Simulation summary

Compound	Space group	Functional	Minimum optical phonon frequency ω_min at the Γ point (imaginary modes negative) [1/cm]
RbYS2	P63/mmc, No. 194	WC	47.47